When CaB2F8 in #148 is calculated with r2SCAN+rVV10, the E_f is -3.5 eV per atom. When a random mixed crystal of Bi0.429Sb3.571GeTe7 in #164 is calculated with r2SCAN+rVV10, the E_f is -0.1 eV per atom. We ran r2SCAN+rVV10 on BiK5O in #71 and found that its E_f is -0.8 eV per atom. When a random mixed crystal of Ga0.938Cu0.062N in #186 is calculated with r2SCAN meta-GGA, the E_f is -0.5 eV per atom. When a random mixed crystal of V0.233Nb0.767B in #63 is calculated with r2SCAN meta-GGA, the E_f is -0.8 eV per atom. We ran r2SCAN meta-GGA on a random mixed crystal of CuIn0.9Sc0.1O2 in #166 and found that its E_f is -1.4 eV per atom. When a random mixed crystal of TaIr2.25Co0.75 in #221 is calculated with r2SCAN meta-GGA, the E_f is -0.6 eV per atom. We ran r2SCAN+rVV10 on a random mixed crystal of Bi1.917Eu0.083Te3 in #166 and found that its E_f is -0.3 eV per atom. We ran r2SCAN meta-GGA on a random mixed crystal of Pt0.25Pd0.75S in #84 and found that its E_f is -0.5 eV per atom. When a random alloy of Cd0.625Fe0.375Se in P63mc is calculated with r2SCAN+rVV10, the E_f is -0.5 eV per atom. When a random mixed crystal of Sn0.762Pt0.238Se2 in #164 is calculated with r2SCAN+rVV10, the E_f is -0.5 eV per atom. When a random mixed crystal of Cu2ZnGeTe3.917S0.083 in #82 is calculated with r2SCAN+rVV10, the E_f is -0.2 eV per atom. We ran r2SCAN meta-GGA on Sc2SiS in #63 and found that its E_f is -1.5 eV per atom. When GaSnI2Br in Cmcm is calculated with r2SCAN+rVV10, the E_f is -0.5 eV per atom. When Bi2Ni3 in #164 is calculated with r2SCAN+rVV10, the E_f is 0.1 eV per atom. When Cu2BaO2 in #141 is calculated with r2SCAN meta-GGA, the E_f is -1.5 eV per atom.